When monoclinic ordered PSe₁.₅S₀.₅ (space group Cm, monoclinic) is calculated with HSE06+D3, the calculated E_gap is 1.06 eV.